At the r2SCAN+rVV10 level, cubic cesium hexafluoroaluminate(110) surface (Fm-3m, cubic) (film thickness 9.8 Å) shows an electron affinity of 1.30 eV.

According to DFT-PBEsol, GaLu₃O₆ (R3, rhombohedral) (remark: doubtful) has a hole mass (harmonic mean over directions) of 2.401 m_e.

According to PBE+D3, Al₂PAs (R3m, rhombohedral) has a theoretical band gap of 1.46 eV.

At the DFT-PBEsol level, the point defect Al_Ge in GeSnO₄ (Cmmm, orthorhombic) (1 in every 4 substituted) shows a theoretical widest gap near the Fermi level of 1.375 eV and a theoretical gap between filled and empty levels of 0.000 eV.